Calculated properties

## AlB2P2Sb [P3m1], on the lattice of AlB2P2As
r²SCAN results
calculated band gap: 0.27 eV

## ordered In0.5Al0.5N [No. 156]
GW (G₀W₀@PBE) results
calculated band gap: 1.79 eV
observed: In0.5Al0.5N (alloy, wurtzite, P63mc): optical gap 2.56 eV (film, sputtered on sapphire, degenerate n-type 10^20-10^21 cm-3, Burstein-Moss shifted)

## AlBGaN3 [No. 156]
PBEsol0 results
calculated band gap: 4.79 eV

## 10H-carborundum [No. 156], +2% [1-100] uniaxial strain
PBE0@PBE results
calculated band gap: 3.44 eV
observed: unstrained SiC (6H, P63mc): band gap 3.02 eV